Task: estimate the r²SCAN+rVV10 result for polar orthorhombic ZrO2 (space group 29) with cation-site Mg at 3.12% and compensating O vacancies on 1.56% of the O sublattice (coherently strained (001) film, -1% biaxial, disorder represented by one Zr31MgO63 quasirandom cell, single ferroelectric domain, 1-axis long, 3-axis parallel to the fluorite-referenced polarization) (remark: not checked against measurements).
Answer: second-order elastic constant C11 395 GPa, second-order elastic constant C22 382 GPa, second-order elastic constant C33 390 GPa, second-order elastic constant C23 135 GPa, second-order elastic constant C13 122 GPa and second-order elastic constant C12 168 GPa

Task: estimate the r²SCAN+rVV10 result for boron-doped wurtzite Al0.67Sc0.33N (16.7% of cation sites) ((0001) film, +1% biaxial strain, one Al24Sc16B8N48 SQS, single-domain) (remark: not checked against measurements).
Answer: second-order elastic constant C11 266 GPa, second-order elastic constant C12 137 GPa, second-order elastic constant C13 118 GPa, second-order elastic constant C33 185 GPa and second-order elastic constant C44 100 GPa

Task: estimate the LDA result for scandium-doped wurtzite AlN (25% of cation sites) ((0001) film, 0% biaxial strain, one Al36Sc12N48 SQS, single-domain) (remark: not checked against measurements).
Answer: second-order elastic constant C11 328 GPa, second-order elastic constant C12 156 GPa, second-order elastic constant C13 136 GPa, second-order elastic constant C33 230 GPa and second-order elastic constant C44 104 GPa

Task: estimate the PBEsol result for dysprosium-doped wurtzite GaN (4.17% of cation sites) (zero pressure, one Ga46Dy2N48 SQS, single-domain state) (remark: not checked against measurements).
Answer: second-order elastic constant C11 323 GPa, second-order elastic constant C12 127 GPa, second-order elastic constant C13 99 GPa, second-order elastic constant C33 349 GPa and second-order elastic constant C44 85 GPa